Q: What does LDA give for cubic V$_{3}$Te [Pm$\bar{3}$n] (remark: without LO-TO splitting)?
A: The top zone-centre optical mode is 294 cm⁻¹.

Q: What does GGA-PBEsol give for rhombohedral GaAl$_{4}$PSb$_{4}$ [R3m] (remark: without LO-TO splitting)?
A: The top zone-centre optical mode is 414 cm⁻¹.